Calculated properties

According to r2SCAN+rVV10, the etch step (*O)Si(OH)3 + H2O(g) → *OH + Si(OH)4(g) (H2O breaking the last Si-O back bond; once the site has reacted with 2 H2O) on hydroxylated α-quartz SiO₂(10-10) with 7.6 vicinal silanols nm⁻² (1.31 nm² cell) has a length of the new O-H bond in the product of 0.98 Å.